DFT results

| Crystal | Symmetry | System | Functional | Remark | Result |
|---|---|---|---|---|---|
| SrMg₆Al₂ | P4/mmm | neutral vacancy on the Al sublattice (V_Al), supercell of 72 atoms | r2SCAN+rVV10 | - | electronic density of states near the Fermi level (within about 0.4 eV) 0.412 states/eV per atom |
| VMo | Pm3̄m | - | PBEsol | - | electronic density of states near the Fermi level (within about 0.4 eV) 0.803 states/eV per atom |
| NbCo | P6₃/mmc | neutral vacancy on the Nb sublattice (V_Nb) (6-fold site), supercell of 36 atoms | HSE06 | - | electronic density of states near the Fermi level (within about 0.4 eV) 0.696 states/eV per atom |
| PdCuIn₄ | I422 | neutral vacancy on the Cu sublattice (V_Cu), supercell of 24 atoms | PBEsol | - | electronic density of states near the Fermi level (within about 0.4 eV) 0.409 states/eV per atom |
| ScIn₂S₄ | Imma | Sn at the In position (Sn_In) (4-fold site), 1 of 8 replaced | BEEF-vdW | - | electronic density of states near the Fermi level (within about 0.4 eV) 0.284 states/eV per atom |
| W₂Mo₅ | I4/mmm | neutral vacancy on the Mo sublattice (V_Mo) (next to 4 Mo and 4 W), supercell of 35 atoms | r2SCAN | - | electronic density of states near the Fermi level (within about 0.4 eV) 0.551 states/eV per atom |
| Ti₂AgCuAl₂ | Amm2 | - | HSE06 | - | electronic density of states near the Fermi level (within about 0.4 eV) 0.364 states/eV per atom; degree of spin polarisation around EF -0.33 %; largest atomic spin magnetic moment 1.334 Bohr magnetons |
| MgCuAs | P3m1 | neutral vacancy on the Cu sublattice (V_Cu) (7-fold site), supercell of 54 atoms | PBEsol | doubtful: the average over energy may be far from the value at the Fermi level itself, and can even change the other way | electronic density of states near the Fermi level (within about 0.4 eV) 0.097 states/eV per atom |
| Hf₂ZrNbN₄ | P4/mmm | neutral vacancy on the N sublattice (V_N) (next to 2 Hf, 2 Nb and 2 Zr), supercell of 32 atoms | OFR2 | - | electronic density of states near the Fermi level (within about 0.4 eV) 0.355 states/eV per atom |
| NbTi₅C₆ | P3̄m1 | - | r2SCAN-L | - | electronic density of states near the Fermi level (within about 0.4 eV) 0.214 states/eV per atom |
| YMnCrSi₂ | I4̄m2 | - | TM | - | electronic density of states near the Fermi level (within about 0.4 eV) 0.622 states/eV per atom; degree of spin polarisation around EF 6.03 %; largest atomic spin magnetic moment 3.012 Bohr magnetons |
| LiSr2RuO6 | P21/c | K substituting for Sr, 1 in 8 | r2SCAN | - | electronic density of states near the Fermi level (within about 0.4 eV) 0.350 states/eV per atom; degree of spin polarisation around EF 57.52 %; net magnetic moment of the simulation cell (spin only) 2.914 Bohr magnetons; largest atomic spin magnetic moment 0.459 Bohr magnetons |
| SrRhZnIn | R3m | - | r2SCAN | - | electronic density of states near the Fermi level (within about 0.4 eV) 0.511 states/eV per atom |
| Co₃Si | P6₃/mmc | W at the Si position (W_Si), 1 of 6 replaced | r2SCAN+rVV10 | - | electronic density of states near the Fermi level (within about 0.4 eV) 1.040 states/eV per atom |
| Y₇Ga₃N₂ | P2/m | Sn at the Ga position (Sn_Ga) (16-fold site), 1 of 6 replaced | SG4 | - | electronic density of states near the Fermi level (within about 0.4 eV) 0.437 states/eV per atom |
| Ni₂CuAl₂ | R3m | neutral vacancy on the Al sublattice (V_Al) (next to 6 Al, 3 Cu and 3 Ni), supercell of 35 atoms | r2SCAN | - | electronic density of states near the Fermi level (within about 0.4 eV) 0.565 states/eV per atom |
| γ-Nb₄N₃ | I4/mmm | Ta at the Nb position (Ta_Nb) (5-fold site), 1 of 20 replaced | HSE06 | - | electronic density of states near the Fermi level (within about 0.4 eV) 0.313 states/eV per atom |
| hexagonal WC | P-6m2 | La substituting for W, 1 in 18 | HSE06 | doubtful: the average over energy may be far from the value at the Fermi level itself, and can even change the other way | electronic density of states near the Fermi level (within about 0.4 eV) 0.243 states/eV per atom |
| FeIr₇ | I4/mmm | - | PBEsol | - | electronic density of states near the Fermi level (within about 0.4 eV) 0.956 states/eV per atom; largest atomic spin magnetic moment 2.657 Bohr magnetons |
| Sc₅Te₂ | Cmcm | neutral vacancy on the Te sublattice (V_Te) (site 1 of 2), supercell of 28 atoms | PBEsol | doubtful: it relaxed to a cell whose proportions differ from the given one's by over 8% | electronic density of states near the Fermi level (within about 0.4 eV) 1.063 states/eV per atom |
| AuGeP₂ | I4̄2d | - | HSE06 | - | electronic density of states near the Fermi level (within about 0.4 eV) 0.370 states/eV per atom |
| SrHf₂₉Si₁₈ | Cm | - | r2SCAN | - | electronic density of states near the Fermi level (within about 0.4 eV) 0.460 states/eV per atom |
| CaAu₂GaGe | P4/nmm | neutral antisite Au on the Ca sublattice (Au_Ca), supercell of 30 atoms | LDA | - | electronic density of states near the Fermi level (within about 0.4 eV) 0.409 states/eV per atom |
| Hf₃BSe₃ | P2₁/m | - | TM | - | electronic density of states near the Fermi level (within about 0.4 eV) 0.243 states/eV per atom |